According to DFT (LDA), Ti2CN in #166 has a lattice constant a of 2.982 Å, a c lattice constant of 14.65 Å, a volumetric mass density of 5.377 g cm⁻³ and a mean nearest-neighbour distance of 2.109 Å.
In experiments on YNbO4 (C2/c), the density is 5.52 g/cm³. According to DFT (PBEsol), yttrium niobate (YNbO4) in #4 has a lattice constant a of 5.163 Å, a length of lattice vector b of 5.178 Å, a c lattice constant of 5.336 Å, a volumetric mass density of 5.780 g cm⁻³, a mean nearest-neighbour distance of 2.015 Å and a cell angle beta (conventional cell) of 98.06 °.
According to DFT (PBEsol), Nb2HfN3 in #71 (at 3 GPa) has a lattice constant a of 3.092 Å, a length of lattice vector b of 4.380 Å, a c lattice constant of 9.508 Å, a volumetric mass density of 10.48 g cm⁻³, a mean nearest-neighbour distance of 2.173 Å and an average of the 6 shortest interatomic distances from the Hf site of 2.168 Å.
At the DFT (PBEsol) level, Hf3Ti2N5 in R-3m shows a lattice constant a of 3.115 Å, a c lattice constant of 37.72 Å, a volumetric mass density of 11.02 g cm⁻³ and a mean nearest-neighbour distance of 2.181 Å.
At the DFT (PBEsol) level, Cu2NiSn in #38 shows a lattice constant a of 4.252 Å, a length of lattice vector b of 5.430 Å, a c lattice constant of 9.213 Å, a volumetric mass density of 9.507 g cm⁻³, a mean nearest-neighbour distance of 2.564 Å and a shortest Sn–neighbor distance in the first coordination shell of 2.633 Å.
According to DFT (r2SCAN), In7AlP7As in Pm (+0.5% biaxial strain in the (001) plane) has a lattice constant a of 7.230 Å, a length of lattice vector b of 4.174 Å, a c lattice constant of 13.74 Å, a volumetric mass density of 4.566 g cm⁻³, a mean nearest-neighbour distance of 2.515 Å and a shortest In–neighbor distance in the first coordination shell of 2.535 Å.
At the DFT (PBE) level, ordered Ge1.5Si1.5N4 in #166 (+1% biaxial strain in the (0001) plane) shows a lattice constant a of 5.761 Å, a c lattice constant of 13.93 Å, a volumetric mass density of 5.155 g cm⁻³, a mean nearest-neighbour distance of 1.864 Å, a shortest N–neighbor distance in the first coordination shell of 1.791 Å and a longest center-to-vertex distance in the N coordination polyhedron of 2.012 Å.
According to DFT (PBE), Tb3Co6Ge2 in #229 has a lattice constant a of 8.823 Å.